Computed values

1. GaZnAg2Y4 (No. 166): PET-OMat-S (machine-learned potential) (remark: without LO-TO splitting) top optical phonon 145 cm-1
2. Mn2FeGe (P4/mmm): DFT (PBEsol) (remark: without LO-TO splitting) top optical phonon 321 cm-1
3. Ga2PAs (Cm), +3% biaxial strain in the (010) plane: r2SCAN meta-GGA (remark: without LO-TO splitting) top optical phonon 343 cm-1
4. In4Cu4AgPd3 (No. 156): PET-OMat-S (machine-learned potential) (remark: without LO-TO splitting) top optical phonon 177 cm-1
5. Mg2Zn5Se2Te5 (R3m): PET-OMat-S (machine-learned potential) (remark: without LO-TO splitting) top optical phonon 305 cm-1
6. Pt3Y2Ca (No. 123): PET-OMat-S (machine-learned potential) (remark: without LO-TO splitting) top optical phonon 205 cm-1
7. V5WFe4 (P4/mmm): rVV10 (remark: without LO-TO splitting) top optical phonon 320 cm-1
8. Sn2CuAuPd4 (No. 47), ε_biax = -3% in the (001) plane: DFT (PBEsol) (remark: without LO-TO splitting) top optical phonon 225 cm-1
9. Li2CdSiSe2Te2 (Fmm2): MACE-MPA-0 (machine-learned potential) (remark: without LO-TO splitting) top optical phonon 359 cm-1
10. CuTiMn (No. 129): PET-OMat-S (machine-learned potential) (remark: without LO-TO splitting) top optical phonon 289 cm-1
11. Ag2AlH5 (P4/mmm): DFT (PBEsol) (remark: without LO-TO splitting) top optical phonon 2652 cm-1
12. ZnMg3SeTe3 (No. 156): PET-OMat-S (machine-learned potential) (remark: without LO-TO splitting) top optical phonon 295 cm-1
13. ordered KBr0.8I0.2 (No. 12): PET-MAD-S 1.6 (machine-learned potential) (remark: without LO-TO splitting) top optical phonon 132 cm-1
14. Al6ScBAs8 (No. 156): DFT (PBEsol) (remark: without LO-TO splitting) top optical phonon 606 cm-1
15. NbSi6C3Ge4 (No. 160): PET-MAD-S 1.6 (machine-learned potential) (remark: without LO-TO splitting) top optical phonon 808 cm-1
16. Cu3Ru2 (No. 166): DFT (PBEsol) (remark: without LO-TO splitting) top optical phonon 265 cm-1
17. CuZrSi (No. 194): HSE12s (remark: without LO-TO splitting) top optical phonon 376 cm-1
18. ZnHg2Cd3Te6 (No. 156): Stillinger-Weber (force field) (remark: without LO-TO splitting) top optical phonon 260 cm-1
19. KNaAl2Ge2 (P4mm), at 2 GPa: r2SCAN meta-GGA (remark: without LO-TO splitting) top optical phonon 349 cm-1
20. ScCsTe2 (No. 194): DFT (PBEsol) (remark: without LO-TO splitting) top optical phonon 241 cm-1
21. Ag5Co2Ru3 (No. 166): MACE-MPA-0 (machine-learned potential) (remark: without LO-TO splitting) top optical phonon 220 cm-1
22. C12H4Br4O2 (P21/c), at 2 GPa: HSE06+D3(BJ) (remark: without LO-TO splitting) top optical phonon 3256 cm-1
23. C3H9ClPb (No. 11): rVV10 (remark: without LO-TO splitting) top optical phonon 3133 cm-1
24. Ba3ScFe2O9 (P-3m1): CHGNet 0.3.0 (machine-learned potential) (remark: without LO-TO splitting) top optical phonon 559 cm-1